DFT (r2SCAN) gives the (0 0 1) surface plane of YNi6Si6 in P-4b2 (slab: large) an adsorption energy of H by r2SCAN of -0.37 eV, an adsorption energy of S by r2SCAN of -1.92 eV and an adsorption energy of H less that of S by r2SCAN of 1.55 eV.

DFT (r2SCAN) gives SrCu4As2 in R-3m (slab: large) (remark: −0.95 eV and −0.51 eV on other faces) an adsorption energy of H by r2SCAN of -0.35 eV.

DFT (r2SCAN) gives Ta2MoSi6 in C222 (slab: large) an adsorption energy of H by r2SCAN of -0.38 eV.

DFT (r2SCAN) gives the (1 1 1) surface plane of CaF2-type CoSi2 (slab: large) an adsorption energy of H by r2SCAN of -0.62 eV, an adsorption energy of N by r2SCAN of 0.32 eV and an adsorption energy of H less that of N by r2SCAN of -0.93 eV.

DFT (r2SCAN) gives the (2 0 1) surface plane of BiCuS in Pnma (slab: large) an adsorption energy of H by r2SCAN of -0.02 eV, an adsorption energy of Cl by r2SCAN of -0.88 eV and an adsorption energy of H less that of Cl by r2SCAN of 0.86 eV.

DFT (r2SCAN) gives the (21-31) surface plane of Sc5Pt9Si7 in P-6 an adsorption energy of H by r2SCAN of -0.73 eV, an adsorption energy of CO by r2SCAN of -1.66 eV and an adsorption energy of H less that of CO by r2SCAN of 0.93 eV.

DFT (r2SCAN) gives the (0 0 1) surface plane of HgZn4Ga16Ge3As24 in P2 (slab: large) an adsorption energy of H by r2SCAN of -0.44 eV, an adsorption energy of O by r2SCAN of 0.30 eV and an adsorption energy of H less that of O by r2SCAN of -0.74 eV.

DFT (r2SCAN) predicts that the (10-14) surface of TiTaC2 in R-3m (slab: large) has an adsorption energy of H by r2SCAN of 0.13 eV.

DFT (r2SCAN) gives the (1 1 4) surface plane of Au7Zn in I4/mmm (slab: large) an adsorption energy of H by r2SCAN of 0.14 eV, an adsorption energy of O by r2SCAN of 1.34 eV and an adsorption energy of H less that of O by r2SCAN of -1.19 eV.

DFT (r2SCAN) gives the (001) surface of CrTi2N3 in Immm (slab: large) an adsorption energy of H by r2SCAN of 0.08 eV.

DFT (r2SCAN) predicts that the (0001) surface plane of Ni3Ga2Ge in P-6m2 (slab: large) has an adsorption energy of H by r2SCAN of -0.76 eV, an adsorption energy of Cl by r2SCAN of -1.23 eV and an adsorption energy of H less that of Cl by r2SCAN of 0.47 eV.

DFT (r2SCAN) predicts that the (1 0 0) surface plane of NbO in Pm-3m (slab: large) has an adsorption energy of H by r2SCAN of -0.59 eV.

DFT (r2SCAN) predicts that the (0001) surface plane of Ba7Ta6O21 in R-3m (slab: large) has an adsorption energy of H by r2SCAN of 0.57 eV.

DFT (r2SCAN) predicts that the (0 0 1) surface plane of Pt4In3Ga in Pmm2 (slab: large) has an adsorption energy of H by r2SCAN of -0.39 eV, an adsorption energy of S by r2SCAN of -0.30 eV and an adsorption energy of H less that of S by r2SCAN of -0.09 eV.

DFT (r2SCAN) predicts that the (111) surface of Mg8Ni7ZnBi8 in F-43m has an adsorption energy of H by r2SCAN of -0.72 eV.

DFT (r2SCAN) gives Rh4CuZn5 in P4/m (slab: large) an adsorption energy of H by r2SCAN of -0.66 eV, an adsorption energy of CH3 by r2SCAN of 0.66 eV and an adsorption energy of H less that of CH3 by r2SCAN of -1.31 eV.